Computed values

r2SCAN+rVV10 predicts that hexagonal NbN (10-10)/orthorhombic YAlO3 (100) (remark: this method failed a lab check: work of separation) has a work of separation of 1.28 J m⁻².
r2SCAN+rVV10 predicts that monoclinic ScAl3N4 (010) [wurtzite (11-20)]/cubic perovskite KMgH3 (110) has a work of separation of 1.54 J m⁻², a shortest interatomic distance across the interface of 1.66 Å and an interfacial dipole energy of -0.47 eV.
r2SCAN+rVV10 predicts that I41/amd Mg2NF(001) on I4mm Pb2ZrTiO6(110) [perovskite (100)] has a work of separation of 2.73 J m⁻², a shortest interatomic distance across the interface of 1.99 Å and an interfacial dipole energy of -0.78 eV.
r2SCAN+rVV10 predicts that orthorhombic CoB (001)/monoclinic La2Si2O7 (001) (remark: this method failed a lab check: work of separation) has a work of separation of 1.44 J m⁻².
r2SCAN+rVV10 predicts that triclinic CaGe2O5 (010)/monoclinic Te2O5 (001) has a work of separation of 1.00 J m⁻², a shortest interatomic distance across the interface of 1.99 Å and an interfacial dipole energy of -0.34 eV.
r2SCAN+rVV10 gives orthorhombic HfTe5 (021)/orthorhombic Ge2ON2 (100) (remark: this method failed a lab check: work of separation) a work of separation of 1.23 J m⁻².
r2SCAN+rVV10 predicts that tetragonal CsN3 (100)/trigonal CaSb2O6 (10-11) has a work of separation of 0.72 J m⁻², a shortest interatomic distance across the interface of 2.19 Å and an interfacial dipole energy of -1.65 eV.
r2SCAN+rVV10 gives monoclinic Nb6C5 (11-1)/cubic LuMg (110) a work of separation of 3.65 J m⁻², a shortest interatomic distance across the interface of 2.18 Å and a contact potential difference of 0.54 eV.